Calculated properties

rev-vdW-DF2 predicts that NiCl adsorbed on Ni-terminated δ-Ni2Si(100) (axes b < a < c) precovered with 7.6 CH3 per nm² (cell cross-section 1.05 nm^2) (remark: the surface itself rearranges; the layer rearranges into a higher form than its reference, and a lower one may exist; the search may have missed a lower arrangement of the layer) has a shortest bond from adsorbate Ni to surface Si of 2.25 Å, a shortest bond from adsorbate Ni to surface Ni of 2.33 Å, a shortest bond from adsorbate Cl to surface Ni of 2.25 Å and a Ni-Cl bond length within the adsorbate of 2.16 Å.